DFT results

BaO24Sr7Tc4Ti4(010) (Pmmm, no. 47) by r2SCAN meta-GGA (remark: may be polar) -> surface energy σ 1.74 J m-2
silver manganese aluminum telluride (AgMn2AlTe4) (I-4, no. 82), (102) slab by r²SCAN+rVV10 -> surface energy σ 0.48 J m-2
intermetallic Rh6BeAl5(113) (P4/mmm, no. 123) by r2SCAN meta-GGA -> surface energy σ 2.24 J m-2
MnV5N3 (Cm), (021) surface by r2SCAN meta-GGA -> surface energy σ 2.49 J m-2
titanium vanadium oxide (TiV2O4) (Fd-3m, no. 227), (311) slab by r²SCAN+U (remark: may be polar) -> surface energy σ 1.61 J m-2
manganese tantalum oxide (Mn4Ta2O9) (P-3c1, no. 165), (10-13) slab by r²SCAN+U -> surface energy σ 1.01 J m-2
Ba2Cr3Hg6O24Os4Sc(0001) (R-3, no. 148) by r²SCAN+rVV10 (remark: may be polar) -> surface energy σ 1.35 J m-2
barium strontium copper oxide (Ba2SrCu3O7) (Pmmm, no. 47), (011) slab by r2SCAN meta-GGA -> surface energy σ 0.96 J m-2
intermetallic Ti8MnPd3In4(101) (P4/mmm, no. 123) by r2SCAN meta-GGA -> surface energy σ 1.44 J m-2
CaHgGe (Pnma), (112) surface by r²SCAN+rVV10 -> surface energy σ 0.87 J m-2
BeWN2 (P63mc), (0001) surface by r2SCAN meta-GGA (remark: may be polar) -> surface energy σ 2.37 J m-2
CoGe3MnTe9Zn4(91-1) (Cm, no. 8) by r2SCAN meta-GGA -> surface energy σ 0.34 J m-2
zinc gallium fluoride (ZnGaF3) (R-3c, no. 167), (11-20) slab by r2SCAN meta-GGA -> surface energy σ 0.07 J m-2
Cr5B3 (I4/mcm), (105) surface, no spin by r2SCAN meta-GGA -> surface energy σ 3.88 J m-2
intermetallic LaMgCu4(211) (F-43m, no. 216) by r2SCAN meta-GGA -> surface energy σ 1.25 J m-2
Ca7N4Pm5Sn2Tl2(001) (P2/m, no. 10) by r²SCAN+rVV10 -> surface energy σ 1.12 J m-2
Sc3RhO6 (Ia-3), (110) surface by r²SCAN+rVV10 -> surface energy σ 1.80 J m-2
Sb4Se3(10-17) (R-3m, no. 166) by r²SCAN+rVV10 -> surface energy σ 0.47 J m-2
intermetallic TaMnAl(211) (Imma, no. 74) by r2SCAN meta-GGA -> surface energy σ 2.37 J m-2
uranium osmium boride (UOs3B) (Pm-3m, no. 221), (211) slab by DFT (PBEsol) -> surface energy σ 2.49 J m-2
FeHfPd3Sb4Sc3(11-23) (R3m, no. 160) by r²SCAN+rVV10 -> surface energy σ 1.62 J m-2
calcium nickel cobalt nitride (Ca2NiCoN2) (P42/mnm, no. 136), (111) slab by DFT (PBEsol) -> surface energy σ 1.47 J m-2
zinc cobalt molybdenum sulfide (Zn2Co3MoS8) (P-43m, no. 215), (100) slab, no spin by r2SCAN meta-GGA -> surface energy σ 1.20 J m-2
intermetallic TiCrSn4(0001) (P6222, no. 180) by r2SCAN meta-GGA -> surface energy σ 0.79 J m-2
iron telluride (FeTe2) (Pa-3, no. 205), (210) slab by r²SCAN+rVV10 -> surface energy σ 0.51 J m-2
GeSb2Zn(001) (P21/c, no. 14) by r²SCAN+rVV10 -> surface energy σ 0.45 J m-2
Ca5P3 (Pnma), (102) surface by r²SCAN+rVV10 (remark: perhaps lowered by a distortion) -> surface energy σ 0.87 J m-2
VMn3Co8Si4 (Pm-3m), (211) surface by r2SCAN meta-GGA -> surface energy σ 2.76 J m-2
cubic pyrochlore Bi2O7Ti2(331) by r2SCAN meta-GGA -> surface energy σ 0.63 J m-2
indium protactinium sulfide (InPa2S6) (P-3, no. 147), (12-30) slab by r²SCAN+rVV10 -> surface energy σ 0.70 J m-2
cesium europium fluoride (Cs3Eu2F9) (P-3m1, no. 164), (11-20) slab by r²SCAN+rVV10 (remark: perhaps lowered by a distortion) -> surface energy σ 0.27 J m-2
niobium molybdenum oxide (Nb2Mo2O11) (Cm, no. 8), (100) slab by r2SCAN meta-GGA (remark: may be polar) -> surface energy σ 0.77 J m-2